DFT results

| formula | space group | theory | formation energy [eV per atom] | lab value |
|---|---|---|---|---|
| Hf2VTiO8 | C222 | DFT (PBEsol) | -3.1 | - |
| zinc-blende ZrC | F-43m | PET-MAD-S 1.6 (machine-learned potential) | -0.4 | ZrC (Fm-3m): formation enthalpy = -1.02 eV/atom (single crystal, 298.15 K) |